Simulation summary

DFT-PBEsol predicts that the (11-20) surface plane of hexagonal titanium phosphide [P63/mmc] (6.9 Å film) has a surface energy of 1.92 J/m².
PBE+D3(BJ) predicts that an atomically thin sheet of monoclinic BiSbSeTe2 [C2/m] (2 layers) has a mean distance to the nearest neighbour of 2.987 Å, a height between the outermost atoms of 17.07 Å and a mean spacing of the layers of 9.915 Å.